Calculated properties

gaseous RuHCl, name: chlorohydridoruthenium; B2GP-PLYP-D3(BJ)//ωB97X-D3(BJ) (remark: not checked against measurements); anion VDE 2.35 eV
gaseous Fe(dmbd)(CO)2, name: dicarbonyl(2,3-dimethylbutadiene)iron; B2GP-PLYP-D3(BJ)//ωB97X-D3(BJ) (remark: not checked against measurements; spin-contaminated); anion VDE 2.15 eV
gaseous NbI, name: niobium monoiodide; B2GP-PLYP-D3(BJ)//ωB97X-D3(BJ) (remark: not checked against measurements; a ground state's spin is unsure; probably a little low, as the bonds to iodine come out too short); anion VDE 1.24 eV
gaseous Fe(NO), name: nitrosyliron; PBE0-D3(BJ)//ωB97X-D3(BJ) (remark: not checked against measurements); anion VDE 1.25 eV